Calculated properties

crystal, space group, case, method, remark, result
O4TiV, "Cmmm, No. 65", +3% uniaxial strain along [001], PBE, -, volume 10.5 Å³/atom
Co3Te4, Fd-3m, "+3% biaxial strain in the (001) plane, other dimensions held", PBE, -, mean distance to the nearest neighbour 2.520 Å; shortest distance from Te to its first shell of neighbours 2.493 Å; longest distance from Te to its first shell of neighbours 2.612 Å
Ni3Sn4, "C2/m, No. 12", -1.5% uniaxial strain along [001], MACE-MPA-0 (machine-learned potential), -, "energy relative to the unstrained cell 1.466 meV/atom; uniaxial stress, positive in tension -1.747 GPa"
BiPSe4, Cmcm, -, PBE+D3(BJ), doubtful: it includes the strain energy of another functional's geometry, formation energy -0.02 eV/atom
ordered PtNi3Ge0.5Si3.5, "Pm, No. 6", at 10 GPa, PBEsol, -, density of states within about 0.4 eV of the Fermi level 0.282 states/eV per atom
HfN2V, "P4/mmm, No. 123", on the lattice of HfNbN2, PBE, -, density of states within about 0.2 eV of the Fermi level 0.704 states/eV per atom; mean Fermi velocity 3.357 10⁵ m/s; spin polarisation near the Fermi level 55.91 %; largest spin moment on one atom 1.608 μB
Ba2O6SbSc, "P4/mmm, No. 123", P4/mmm order with 33% unlike pairs, AM05, doubtful: it includes the strain energy of another functional's geometry, energy relative to the Fm-3m order 87.10 meV/atom
WAs, P63mc, -, PET-OMat-S (machine-learned potential), -, formation energy 0.41 eV/atom